DFT results

According to r²SCAN+rVV10, a GaS multilayer of 4 layers with stacking sequence AbbA, CaaC, AccA, CaaC (anion positions in capital letters, lowest atomic plane first) (remark: not checked against measurements) has an atom-averaged electrostatic potential of layer 2 minus that of layer 1 (counting from the bottom) of 17.1 mV, a 2D electron density gained by layer 2 from layer 1 beneath it of -0.55 ×10¹² cm⁻², an atom-averaged electrostatic potential of layer 3 minus that of layer 2 (counting from the bottom) of 0.1 mV, a 2D electron density gained by layer 3 from layer 2 beneath it of 0.00 ×10¹² cm⁻², an atom-averaged electrostatic potential of layer 4 minus that of layer 3 (counting from the bottom) of -6.7 mV and a 2D electron density gained by layer 4 from layer 3 beneath it of 0.03 ×10¹² cm⁻². According to optB86b-vdW, a 5-layer stack of InSe in AbbA BccB AbbA BccB CaaC stacking (anion positions in capital letters, lowest atomic plane first) (remark: not checked against measurements) has an atom-averaged electrostatic potential of layer 2 minus that of layer 1 (counting from the bottom) of 10.5 mV, an atom-averaged electrostatic potential of layer 3 minus that of layer 2 (counting from the bottom) of 14.8 mV, an atom-averaged electrostatic potential of layer 4 minus that of layer 3 (counting from the bottom) of -10.7 mV and an atom-averaged electrostatic potential of layer 5 minus that of layer 4 (counting from the bottom) of -28.9 mV. According to DFT-LDA, 4L GaSe (AbbA BccB CaaC AccA stacking) (anion positions in capital letters, lowest atomic plane first) (remark: not checked against measurements) has an atom-averaged electrostatic potential of layer 2 minus that of layer 1 (counting from the bottom) of -21.2 mV, an atom-averaged electrostatic potential of layer 3 minus that of layer 2 (counting from the bottom) of -31.3 mV and an atom-averaged electrostatic potential of layer 4 minus that of layer 3 (counting from the bottom) of -9.2 mV. According to optB86b-vdW, a 4-layer stack of WSi2N4 in AbBcBbA CaAbAaC AbBcBbA BcCaCcB stacking (anion positions in capital letters, lowest atomic plane first) (remark: not checked against measurements) has an atom-averaged electrostatic potential of layer 2 minus that of layer 1 (counting from the bottom) of -134.4 mV, an atom-averaged electrostatic potential of layer 3 minus that of layer 2 (counting from the bottom) of 137.7 mV and an atom-averaged electrostatic potential of layer 4 minus that of layer 3 (counting from the bottom) of 137.7 mV.